{"formula": "tetragonal MnIrPt6", "sg": "I4/mmm", "case": "(001)-plane biaxial strain: -1.2%", "xc": "PET-OMat-S (machine-learned potential)", "cell volume per atom [Å³ per atom]": 15.2}